DFT results

RbH2I (Pmmn); rVV10; volume: 26.8 Å³ per atom